DFT results

Formula & System & Theory & Kinetic energy of the Cl along the normal (at 13.12 fs) [eV] & Kinetic energy of the Cl along the normal (at 24.69 fs) [eV] & Kinetic energy of the Cl along the normal (at 41.26 fs) [eV] & Kinetic energy of the Cl along the normal (at 57.94 fs) [eV] & Kinetic energy of the Cl along the normal (at 81.78 fs) [eV] \\
\hline
molybdenum (100) (clean starting surface, added chlorine coverage 10.1 nm⁻²) & recoil ejection of Cl from the surface, kick along the outward normal to the Cl atom, which has 2 Cl-Mo bonds to the surface and is outermost, 0.79 nm² cell at 0 K, one trajectory after a recoil of 3.985 eV & r2SCAN molecular dynamics & 3.14 & 2.31 & 1.54 & 1.09 & 0.80 \\